At the r²SCAN with spin–orbit coupling + Boltzmann transport level, cubic Laves phase LaAl$_2$ (Fd$\bar{3}$m, #227) (remark: the same calculation in r2SCAN missed its lab check; the mean free path is too short for Boltzmann transport to be reliable) shows an electron mean free path at 295 K, ρλ/ρ$_{ph}$ of 3.18 nm and a current-weighted electron mean free path at 295 K of 3.84 nm.
According to rev-vdW-DF2, the reaction CH2C(O)CHC(C)O* + O* → CH2C(O)CC(C)O* + OH* on Mo(321) (remark: this method missed its lab check) has an activation energy E$_a$ (reference: reactants adsorbed separately) of 1.67 eV.
At the CCSD(T)//ωB97X-D3(BJ) level, the gas-phase dissociative electron attachment e⁻ + BCl(OH2) → BCl⁻ + H2O (remark: not checked against measurements) shows a thermochemical threshold E$_{th}$(0 K) of 0.22 eV.
According to DFT-HSE06, the B-Si pair (B$_\text{Si}$–Si$_\text{i}$) in diamond cubic Si (Fd$\bar{3}$m, #227) (lowest-energy configuration for each charge state) has a lowest of the three principal elastic dipole components, charge -1, Fermi level pinned to the VBM (positive = lattice dilation) of -6.9 eV, an elastic dipole P$_{mid}$ (intermediate eigenvalue, positive for outward expansion of the crystal), charge -1, E$_F$ = VBM of -6.6 eV and a maximum principal elastic dipole, charge -1, E$_F$ − E$_{VBM}$ = 0 (positive for expansion) of 15.5 eV.
At the HSE06 on r²SCAN geometries level, a Zn atom (bonded to 4 O; 3.86 Å from the defect) at interstitial H (charge -1; as H on metal; nearest metals In at 1.8 Å, Zn at 1.9 Å, In at 2.7 Å, Zn at 2.8 Å and Zn at 3.6 Å) in amorphous In-Ga-Zn oxide (In:Ga:Zn = 5:1:3) (remark: such values missed their lab check; a learned potential made the glass; usually not the lowest form at this charge) shows a ⁶⁷Zn NMR quadrupolar coupling parameter C_Q of 23.9 MHz.
At the LAK on r²SCAN geometries level, a Zn atom (bonded to 4 O; 3.58 Å from the defect) at an O vacancy (charge +2; the missing O was bonded to 2 In, 1 Ga and 1 Zn; nearest metals Ga at 2.2 Å, Zn at 2.4 Å, In at 2.4 Å, In at 3.0 Å and Zn at 3.4 Å) in amorphous InGaZnO4 (remark: such values missed their lab check; a learned potential made the glass) shows a ⁶⁷Zn NMR quadrupolar coupling parameter C_Q of -19.6 MHz.
According to DFT-r2SCAN, interstitial H in ZrB2 (P6/mmm) (most stable site, H next to 1 B) has a Bader charge on H of -0.61 e and a Bader atomic volume of hydrogen of 3.6 Å3.
At the DFT-PBEsol level, Sb-doped wurtzite AlN with Sb on 16.7% of cation sites (unstressed single-domain crystal, disorder represented by a single Al$_{40}$Sb$_8$N$_{48}$ quasirandom cell) (remark: the same calculation in r2SCAN+rVV10 missed its lab check; the gap is narrow, which makes responses unsure) shows a d33 of 4.1 pm/V, a d31 of -1.5 pm/V, a d15 of -2.4 pm/V and an effective thin-film piezoelectric constant d33,f, clamped in plane, along c of 3.18 pm/V.